DFT results

## NaBeP (11-20) in P63/mmc, slab thickness = 3.7 Å
SOGGA results
ionization potential: 4.22 eV

## AcTlSe2 (11-20) in R-3m, slab thickness = 11.3 Å
HSE06 results
ionization potential: 4.37 eV

## ZnSiSb2 in I-42d, (110) surface, 10.7 Å film
r2SCAN+D4 results
ionization potential: 4.85 eV

## CsTeSe3 (001) in P21/c, slab thickness = 13.1 Å
v2-sregTM results
ionization potential: 3.94 eV

## Te2As2Se, sheet
HSE06 results
ionization potential: 5.21 eV

## ZrSHCl in R3m, freestanding sheet, 2 ML
mBEEF results
remark: doubtful
ionization potential: 7.28 eV

## Mg2CdZn2Se5 (100) in I-4m2, slab thickness = 4.1 Å
HSE06 results
ionization potential: 6.42 eV

## CaAg2SnS4 in I-42m, (100) surface, 6.1 Å film
optB88-vdW results
ionization potential: 5.70 eV

## MgCN2 in P63/mmc, (11-20) surface, 4.9 Å film
r2SCAN results
ionization potential: 5.11 eV

## RbK2Bi (11-20) in P-6m2, slab thickness = 6.2 Å
r2SCAN+D4 results
ionization potential: 2.00 eV

## Rb3OI (11-20) in P63/mmc, slab thickness = 7.7 Å
PBEsol results
ionization potential: 2.27 eV

## BaSr3S4 in P4/mmm, (110) surface, 6.1 Å film
HISS results
ionization potential: 5.22 eV